Computed values

Crystal  Symmetry  Functional  Result
Sn4Ge3PbSi2  R3m  HSE06  volume 28.7 Å3/atom
Ca2Pt3Si  R-3m  PBEsol  ΔHf -1.01 eV/atom